Crystal; Symmetry; System; Functional; Remark; Result
Sc2PbHfO6; R3; Mn dopant on a Sc site (Mn(Sc)) (site 2 of 2), 1 out of 8; PBEsol; -; theoretical energy of the lowest unoccupied state relative to the highest occupied state 0.000 eV
Ag2HgGeSSe3; Cm; Bi dopant on a Ge site (Bi(Ge)), 1 out of 4; MS0; -; theoretical energy of the lowest unoccupied state relative to the highest occupied state 0.000 eV
SrWO4; C2/c; V substituting for Sr, 1 in 4; CAM-B3LYP; -; "theoretical energy of the lowest unoccupied state relative to the highest occupied state 6.351 eV; total magnetization of the cell 3 μ_B; largest local magnetic moment (spin contribution) 2.689 μ_B"
GaAl5N4P2; P3m1; neutral vacant N site (Va(N)) (site 2 of 4), 36-atom supercell; r2SCAN0; -; theoretical energy of the lowest unoccupied state relative to the highest occupied state 0.000 eV
Hf3ZrS4Se4; P2/m; Sb dopant on a Se site (Sb(Se)) (next to 3 Hf), 1 out of 8; SCAN+rVV10; -; theoretical energy of the lowest unoccupied state relative to the highest occupied state 0.000 eV
Rb3AuSn4; Pmmn; Hg dopant on an Au site (Hg(Au)), 1 out of 4; r2SCAN; -; theoretical energy of the lowest unoccupied state relative to the highest occupied state 0.000 eV
CdSnPSb; I212121; Si dopant on a Sn site (Si(Sn)), 1 out of 8; r2SCAN; -; theoretical energy of the lowest unoccupied state relative to the highest occupied state 0.158 eV
Cd3Zn2Se4Te; Imm2; neutral Te-on-Cd antisite (next to 2 Se and 2 Te), 30-atom cell; r2SCAN; doubtful: the moment doesn't fit the electron count, so bands are partly filled on this k-mesh; theoretical energy of the lowest unoccupied state relative to the highest occupied state 0.000 eV
orthorhombic BeSiN2; -; Ru dopant on a Si site (Ru(Si)), 1 out of 16; PBEsol; -; theoretical energy of the lowest unoccupied state relative to the highest occupied state 1.209 eV
ScAgSnS4; Imma; Ge dopant on a Sn site (Ge(Sn)), 1 out of 4; vdW-DF3-opt2; -; theoretical energy of the lowest unoccupied state relative to the highest occupied state 0.000 eV
Mg2Cd4HgSe7; R3m; P dopant on a Se site (P(Se)) (site 3 of 7), 1 out of 28; HSE06; -; theoretical energy of the lowest unoccupied state relative to the highest occupied state 0.000 eV
H2CdO2; Cm; Ag substituting for Cd, 1 in 6; r2SCAN+D3(BJ)-ATM; -; theoretical energy of the lowest unoccupied state relative to the highest occupied state 0.800 eV